First-principles data

## CdBe3Se4 (cadmium beryllium selenide) (Pmn21, no. 31), arsenic atom occupying a selenium lattice site
r2SCAN+rVV10, against HSE06's band edges results
acceptor ionization energy: 1.18 eV
deepest defect transition level, from the nearer of the VBM and CBM: 1.18 eV
E_peak of the acceptor emission: 2.07 eV
classical carrier capture barrier ΔEb: 3.20 eV

## Ti-W-Au compound TiW2Au (P42/mmc, no. 131)
DFT-r2SCAN results
formation energy: 0.12 eV per atom

## Zn2ScSbO6 (R3, no. 146)
DFT-r2SCAN results
net magnetic moment μ: 0.00 μB/atom

## CsAlW2O8 (cesium aluminum tungsten oxide) (Cmcm, no. 63)
DFT-r2SCAN results
optical dielectric constant calculated with r2SCAN: 3.72

## NaLiMgSiTe4 (Pc, no. 7)
the study of doping limits (r2SCAN, against HSE06's band edges) results
VBM-referenced Fermi energy at the hole-doping limit: 0.72 eV
CBM energy minus n-type Fermi-level pinning energy: 1.25 eV
lower of the n-type and p-type doping limits: 0.72 eV

## Ag3VO4 (C2/c)
PET-MAD corrected by r2SCAN, by classical dynamics results
activation energy of silver self-diffusion in the defect-free crystal from molecular dynamics with a DFT-corrected interatomic potential: 1.05 eV

## Cu2Ti5O11 (P1), no spin
r2SCAN+U results
volumetric mass density: 3.86 g/cm³

## In3W2Se7 (indium tungsten selenide) (P-6, no. 174)
DFT-r2SCAN results
volumetric mass density: 6.48 g/cm³
decomposition energy (negative if stable): 21 meV atom⁻¹
cohesive energy per atom: 4.03 eV per atom

## Ti29N31 (titanium nitride) (P4/mmm, no. 123)
DFT-r2SCAN results
volumetric mass density: 5.24 g/cm³
decomposition energy (negative if stable): 39 meV atom⁻¹
cohesive energy per atom: 6.60 eV per atom
total density of states (TDOS) at EF: 0.39 per eV per atom

## AlBO3 (C2/c, no. 15)
DFT-HSE06 results
computed E_gap: 8.67 eV

## Li3MgSiN3 (Pbca, no. 61), carbon atom occupying a nitrogen lattice site
r2SCAN, against HSE06's band edges results
donor depth below Ec: 3.40 eV
depth of the impurity acceptor level above the top of the valence band: 1.80 eV
deepest defect transition level, from the nearer of the VBM and CBM: 1.80 eV

## TlLa2BiO7 (thallium lanthanum bismuth oxide) (P4122, no. 91)
DFT-r2SCAN results
volumetric mass density: 7.94 g/cm³
decomposition energy (negative if stable): 6 meV atom⁻¹
cohesive energy per atom: 5.15 eV per atom